First-principles data

[optB88-vdW] Y3Au5 (space group P-62m): E_f = -0.86 eV/atom
[vdW-DF2] Nb2V2C3 (space group C2/m): average DOS within approximately ±0.2 eV of the Fermi level = 0.547 states/eV per atom
[DFT (PBEsol)] BaPt2Zn4 (space group P42/mnm), (100) surface, 7.9 Å film: specific surface energy = 1.21 J/m²
[PET-MAD-S 1.6 (machine-learned potential)] MgTiTa (space group P4/nmm), (110) surface, 4.6 Å film: specific surface energy = 1.67 J/m²